When the reaction CH3CH2OH* + Cl* → CH3CH2O* + HCl* on Mo(110) precovered with 8.0 Cl per nm² (A = 1.12 nm²) is calculated with r²SCAN+rVV10//rev-vdW-DF2 (remark: the same calculation in rev-vdW-DF2 missed its lab check on clean surfaces' barriers; the barrier may be too high, as the path starts above the reactants' lowest state; the layer rearranges into a higher form than its reference, and a lower one may exist; it binds differently on the clean surface), the transition-state destabilization relative to the clean surface, both energies referenced to the gas (positive = less stable) is 1.62 eV.
We ran optB88-vdW//rev-vdW-DF2 on the reaction Rh(acac)(cod)* → Rh(cyclo[CCH2CH2CHCHCH2CH2CH])(acac)* + H* on Rh(211) precovered with 4.5 Si per nm² (1.78 nm² cell, acac: acetylacetonate, cod: 1,5-cyclooctadiene) (remark: the same calculation in rev-vdW-DF2 missed its lab check on clean surfaces' barriers; the clean surface was searched harder than the layer; it binds differently on the clean surface) and found that its transition-state destabilization relative to the clean surface, both energies referenced to the gas (positive = less stable) is 0.70 eV.
We ran optB88-vdW//rev-vdW-DF2 on the splitting of surface-bound CH3CH2OH into surface-bound CH3CH2O and H on the iridium (111) surface already carrying 1.9 ethylcyclopentadienyl ligands per square nanometer (A = 1.61 nm²) (remark: the same calculation in rev-vdW-DF2 missed its lab check on clean surfaces' barriers; it binds differently on the clean surface; the clean surface's cell may differ in width) and found that its transition-state destabilization relative to the clean surface, both energies referenced to the gas (positive = less stable) is 0.03 eV.
When the reaction Ru(Me-amd)2(CO)2* → Ru(CH3NC(CH3)NCH2)(Me-amd)(CO)2* + H* on Ru(0001) precovered with 7.5 O per nm² (1.59 nm² cell, Me-amd: N,N'-dimethylacetamidinate) is calculated with optB88-vdW//rev-vdW-DF2 (remark: the same calculation in rev-vdW-DF2 missed its lab check on clean surfaces' barriers; the clean surface was searched harder than the layer), the transition-state destabilization relative to the clean surface, both energies referenced to the gas (positive = less stable) is 1.21 eV.
We ran r²SCAN+rVV10//rev-vdW-DF2 on CO2* → CO* + O* on Ni/Si-terminated NiSi(111) with 8.6 CO/nm² preadsorbed (A = 1.16 nm²) (remark: the same calculation in rev-vdW-DF2 missed its lab check on clean surfaces' barriers) and found that its transition-state destabilization relative to the clean surface, both energies referenced to the gas (positive = less stable) is 0.47 eV.